PBE gives CeNaSi2N4 in I-4, no. 82 a ΔEf of -1.0 eV per atom.

r2SCAN gives AuMgCsS2 in Cmme, no. 67 a V/N of 27 Å³/atom.